Calculated properties

When antifluorite lithium sulphide (-1.2% (111) biaxial strain) is calculated with GW (G₀W₀@PBE), the calculated minimum direct band gap is 6.141 eV.
We ran GW (G₀W₀@PBE) on zinc-blende AlAs (F-43m) (+1.6% biaxial strain in the (111) plane, other dimensions held) and found that its calculated minimum direct band gap is 2.564 eV. In experiments on unstrained AlAs (F-43m), the smallest direct gap is 3.0 eV (298 K).
When 2H-carborundum (P63mc, No. 186) (uniaxial strain ε = -1.2% along [0001]) is calculated with PBE0@PBE, the calculated minimum direct band gap is 5.642 eV. In the lab, unstrained SiC (cubic, F-43m) shows a smallest direct gap of 6.0 eV (300 K).
We ran DFT-PBEsol on ScGaAlN3 (P3m1, No. 156) (constrained to the ScInAlN3 lattice) and found that its calculated minimum direct band gap is 1.925 eV.